crystal, symmetry, expt., theory, result
La48Ni15N, "Cm, No. 8", -, r²SCAN, density 6.46 g/cm³; energy above competing phases 11 meV/atom; cohesive energy 4.31 eV/atom; states at Fermi level 0.97 per eV per atom
YNbO4, "I4_1/amd, No. 141", YNbO4 (C2/c): density 5.52 g/cm³, r²SCAN, density 4.67 g/cm³; cohesive energy 6.99 eV/atom
CuHgPS4, "Pna2_1, No. 33", -, r²SCAN, density 4.84 g/cm³; energy above competing phases -1 meV/atom; cohesive energy 3.09 eV/atom
fluorite-type MnF2, -, "MnF2 (P42/mnm): density 3.98 g/cm³ (single crystal), cohesive energy 294.8 kcal/mol", r²SCAN, density 4.50 g/cm³; energy above competing phases 34 meV/atom; cohesive energy 4.52 eV/atom
ScIn3S6, "R3, No. 146", -, PBEsol, density 4.46 g/cm³
SrCdAs2, "Pnma, No. 62", -, r2SCAN+rVV10, density 5.83 g/cm³; energy above competing phases 63 meV/atom; cohesive energy 3.13 eV/atom; states at Fermi level 0.13 per eV per atom
Ta8N13, "C2/m, No. 12", -, r²SCAN, density 10.06 g/cm³; energy above competing phases 41 meV/atom; cohesive energy 7.23 eV/atom; states at Fermi level 0.24 per eV per atom
Li3SiSe4, P-1, -, r2SCAN+rVV10, density 3.31 g/cm³; energy above competing phases 50 meV/atom; cohesive energy 3.54 eV/atom
CsRh3O6, "Cmcm, No. 63", -, r²SCAN, density 5.28 g/cm³; energy above competing phases 28 meV/atom; cohesive energy 4.50 eV/atom; states at Fermi level 0.75 per eV per atom
Hf8Ge3Si5O32, P-4, -, r²SCAN, density 7.99 g/cm³; energy above competing phases 49 meV/atom; cohesive energy 6.85 eV/atom
CaZnS2, "Pna2_1, No. 33", -, r²SCAN, density 3.32 g/cm³; energy above competing phases 142 meV/atom; cohesive energy 3.95 eV/atom
quadruple perovskite YCu3Fe4O12, "Im-3, No. 204", -, r2SCAN+U, density 5.78 g/cm³; energy above competing phases 24 meV/atom